Computed values

- hydroxyl-covered monoclinic ZrO2(001) with a bridging OH density of 7.5 × 10¹⁴ cm⁻², surface Zr atom (bonded to 6 O, and to N of the adsorbate; 1.0 Å below the adsorbate-free surface's top heavy atom) beside the adsorbed product of the step O-H* + Ta(NtBu)(NEt2)3 → O-Ta(NtBu)(NEt2)2* + HNEt2, coverage 0.93 per nm²: HSE06 ΔSCF on r2SCAN+rVV10 geometries (remark: its lab check passed, but had no case like this; its calibration, in a metal, may not carry over; the product may have lower forms; less sure for a transition metal in a compound) Zr 3d5/2 binding energy (referenced to the vacuum level of the adsorbate-free surface, calibrated to one measured line) 186.56 eV